DFT results

We ran DFT (r2SCAN) on PdCu₆Au₅ (P4/mmm) and found that its shear modulus is 25 GPa and its Young's modulus is 72 GPa.
When CoOs2Au2Al4 (I4/mmm) is calculated with DFT (r2SCAN), the net moment is 0.00 μB per atom.
We ran r²SCAN+U+rVV10 on a (1 0 0)-oriented In₂Ti₅O₁₁ surface (P2₁/m) and found that its ionization potential is 5.56 eV.
We ran DFT (PBEsol) on Ta₆AlBi (P4/mmm) and found that its energy of formation is -0.05 eV per atom.
When InHf₄S₈ (P3̄m1) is calculated with DFT (r2SCAN), the energy of formation is -1.64 eV per atom.
When CaZr₂O₂ (R3̄m) is calculated with DFT (r2SCAN), the volume is 15.0 Å³ per atom.
We ran r²SCAN+rVV10 on Sn(BF4)2 (C2/m) and found that its bulk modulus is 46 GPa.
When InGa5O3N4 (P63/mmc) is calculated with hybrid DFT (HSE06), the energy of formation is -0.99 eV per atom.
We ran HSE06 with spin-orbit coupling where it matters, at 300 K on CdGeO3 ilmenite (R-3) and found that its density-of-states mass of the electrons in HSE06 is 0.24 mₑ.
When Cu₃PSe₂S₂ (Fmm2) is calculated with DFT (r2SCAN), the energy of formation is -0.27 eV per atom.
We ran DFT (r2SCAN) on a (1 0 0)-oriented V₂O₅ surface (P4₂/mbc) and found that its ionization potential is 8.40 eV.
When Ba₁₈Y₁₁IrMo₆O₅₄ (P1̄) is calculated with DFT (r2SCAN), the volume is 15.2 Å³ per atom.